[r2SCAN+rVV10 with HSE06 band edges] InSe on BiOBr (remark: this method failed a lab check: barrier for holes): ΔE_v (BiOBr relative to InSe) = -1.47 eV
[r2SCAN+rVV10 with HSE06 band edges] Mo0.75W0.25Se2/tungsten diselenide van der Waals heterostructure (remark: this method failed a lab check: barrier for holes): ΔE_v (WSe2 relative to Mo0.75W0.25Se2) = 0.272 eV
[r2SCAN+rVV10 with HSE06 band edges] gallium(II) sulfide/bismuth triiodide van der Waals heterostructure (remark: this method failed a lab check: barrier for holes): ΔE_v (BiI3 relative to GaS) = 0.00882 eV
[r2SCAN+rVV10 with HSE06 band edges] magnesium iodide/WTeS van der Waals heterostructure (remark: this method failed a lab check: barrier for holes): ΔE_v (WTeS relative to MgI2) = 0.731 eV
[r2SCAN+rVV10 with HSE06 band edges] MoSSe/MoSeTe van der Waals heterostructure (remark: this method failed a lab check: barrier for holes): ΔE_v (MoSeTe relative to MoSSe) = 0.546 eV
[r2SCAN+rVV10 with HSE06 band edges] SnS2 on MgPSe3 (remark: this method failed a lab check: barrier for holes): ΔE_v (MgPSe3 relative to SnS2) = 0.775 eV
[r2SCAN+rVV10 with HSE06 band edges] SnSb2Te4/hafnium disulfide van der Waals heterostructure (remark: unreliable, as it has next to no gap; this method failed a lab check: barrier for holes): ΔE_v (HfS2 relative to SnSb2Te4) = -1.69 eV
[r2SCAN+rVV10 with HSE06 band edges] calcium iodide/platinum dioxide van der Waals heterostructure (remark: this method failed a lab check: barrier for holes): ΔE_v (PtO2 relative to CaI2) = -1.11 eV
[r2SCAN+rVV10 with HSE06 band edges] PbI2 on SnSe2 (remark: this method failed a lab check: barrier for holes): ΔE_v (SnSe2 relative to PbI2) = 0.324 eV
[r2SCAN+rVV10 with HSE06 band edges] Mo0.25W0.75Te2 on HfS2 (remark: unreliable, as it has next to no gap; this method failed a lab check: barrier for holes): ΔE_v (HfS2 relative to Mo0.25W0.75Te2) = -1.93 eV
[r2SCAN+rVV10 with HSE06 band edges] lanthanum oxybromide/zirconium diselenide van der Waals heterostructure (remark: this method failed a lab check: barrier for holes): ΔE_v (ZrSe2 relative to LaOBr) = 1.90 eV
[r2SCAN+rVV10 with HSE06 band edges] WSeTe/platinum disulfide van der Waals heterostructure (remark: this method failed a lab check: barrier for holes): ΔE_v (PtS2 relative to WSeTe) = -2.11 eV
[r2SCAN+rVV10 with HSE06 band edges] tungsten ditelluride/MoSTe van der Waals heterostructure (remark: this method failed a lab check: barrier for holes): ΔE_v (MoSTe relative to WTe2) = -0.0462 eV
[r2SCAN+rVV10 with HSE06 band edges] HgI2 on WSe2 (remark: this method failed a lab check: barrier for holes): ΔE_v (WSe2 relative to HgI2) = 1.19 eV
[r2SCAN+rVV10 with HSE06 band edges] WSi2N4/antimony triiodide van der Waals heterostructure (remark: this method failed a lab check: barrier for holes): ΔE_v (SbI3 relative to WSi2N4) = -0.777 eV
[r2SCAN+rVV10 with HSE06 band edges] GeI2 on HfSSe (remark: this method failed a lab check: barrier for holes): ΔE_v (HfSSe relative to GeI2) = 0.0702 eV
[r2SCAN+rVV10 with HSE06 band edges] PtSeTe on WSi2N4 (remark: this method failed a lab check: barrier for holes): ΔE_v (WSi2N4 relative to PtSeTe) = -0.938 eV
[r2SCAN+rVV10 with HSE06 band edges] calcium iodide/In2Se3-tet van der Waals heterostructure (remark: this method failed a lab check: barrier for holes): ΔE_v (In2Se3-tet relative to CaI2) = 1.60 eV
[r2SCAN+rVV10 with HSE06 band edges] CH/gallium(II) sulfide van der Waals heterostructure (remark: this method failed a lab check: barrier for holes): ΔE_v (GaS relative to CH) = -1.46 eV
[r2SCAN+rVV10 with HSE06 band edges] gallium(II) sulfide/bismuth oxybromide van der Waals heterostructure (remark: this method failed a lab check: barrier for holes): ΔE_v (BiOBr relative to GaS) = -1.11 eV
[r2SCAN+rVV10 with HSE06 band edges] germanium monosulfide/tungsten diselenide van der Waals heterostructure (remark: this method failed a lab check: barrier for holes): ΔE_v (WSe2 relative to GeS) = 0.238 eV
[r2SCAN+rVV10 with HSE06 band edges] BiITe on WSe2 (remark: this method failed a lab check: barrier for holes): ΔE_v (WSe2 relative to BiITe) = 0.530 eV
[r2SCAN+rVV10 with HSE06 band edges] tungsten ditelluride/lead iodide van der Waals heterostructure (remark: this method failed a lab check: barrier for holes): ΔE_v (PbI2 relative to WTe2) = -2.06 eV
[r2SCAN+rVV10 with HSE06 band edges] ZrSSe/MoSSe van der Waals heterostructure (remark: this method failed a lab check: barrier for holes): ΔE_v (MoSSe relative to ZrSSe) = 0.692 eV